First-principles data

Compound	Space group	Functional	Density of states at the Fermi energy [states/eV per atom]
WNbS<sub>2</sub>Te<sub>2</sub>	P3m1	rev-vdW-DF2	0.844